DFT results

Calculations on Co substituting for Sc at the Σ5 (210)[001] symmetric tilt grain boundary in L12 Al3Sc (one solute atom per 1.12 nm²) with r²SCAN (remark: not checked against measurements; the solute relaxes over 1 Å off that site) yield a segregation energy from a substitutional site in bulk Al3Sc (negative if bound) (most stable site) of -1.09 eV.